formula; space group; theory; minimum vertical band gap from one-shot GW with spin-orbit coupling [eV]; calculated difference between the direct and fundamental band gaps (G0W0+SOC) [eV]
cesium aluminate; No. 64; G0W0@r2SCAN (with r2SCAN's spin-orbit coupling added); 6.89; 0.07
Ge₂O₃; No. 167; G0W0@r2SCAN (with r2SCAN's spin-orbit coupling added); 4.62; 0.00
Zn3CrN4; Pmn21; G0W0@r2SCAN (with r2SCAN's spin-orbit coupling added); 2.40; 0.36
8H-silicon carbide; -; G0W0@r2SCAN; 4.80; 1.28
ZnIn₂SnP₄; No. 121; G0W0@r2SCAN (with r2SCAN's spin-orbit coupling added); 1.50; 0.00
Ruddlesden-Popper strontium orthotitanate; -; G0W0@r2SCAN (with r2SCAN's spin-orbit coupling added); 4.35; 0.28
BeZrN₂; No. 156; G0W0@r2SCAN (with r2SCAN's spin-orbit coupling added); 3.70; 0.62
lithium metathiogermanate; No. 169; G0W0@r2SCAN (with r2SCAN's spin-orbit coupling added); 3.90; 0.00
ZnBe4Te5; R3m; G0W0@r2SCAN (with r2SCAN's spin-orbit coupling added); 3.46; 0.93
KHgSbTe₃; No. 31; G0W0@r2SCAN (with r2SCAN's spin-orbit coupling added); 1.69; 0.00
Tl₂Si₂O₅; No. 194; G0W0@r2SCAN (with r2SCAN's spin-orbit coupling added); 5.43; 0.03
ZnBeTe₂; No. 122; G0W0@r2SCAN (with r2SCAN's spin-orbit coupling added); 2.95; 0.04
Zn₅BeSe₄Br₄; No. 111; G0W0@r2SCAN (with r2SCAN's spin-orbit coupling added); 4.10; 0.00
zircon-type LuPO4; I41/amd; G0W0@r2SCAN (with r2SCAN's spin-orbit coupling added); 9.23; 0.02
zinc titanium nitride; No. 115; G0W0@r2SCAN (with r2SCAN's spin-orbit coupling added); 3.93; 1.28
magnesium selenate; No. 74; G0W0@r2SCAN (with r2SCAN's spin-orbit coupling added); 6.77; 0.00
HgGe₃Si₄As₂; No. 5; G0W0@r2SCAN (with r2SCAN's spin-orbit coupling added); 1.25; 0.24
c-boron nitride; -; G0W0@r2SCAN; 11.59; 4.98
Hf₂ON₂; No. 1; G0W0@r2SCAN (with r2SCAN's spin-orbit coupling added); 3.45; 0.21
SrCd₂As₂; No. 164; G0W0@r2SCAN (with r2SCAN's spin-orbit coupling added); 0.90; 0.00
Hf(TeO₃)₂; No. 14; G0W0@r2SCAN (with r2SCAN's spin-orbit coupling added); 5.21; 0.00